When CaPdGa2 (Cmcm) is calculated with r²SCAN, the shear modulus is 29.6 GPa, the Young's modulus is 77.6 GPa, the Poisson ratio is 0.31, the density is 6.26 g/cm³, the hydrostatic bulk modulus is 62.0 GPa and the universal anisotropy index is 1.1.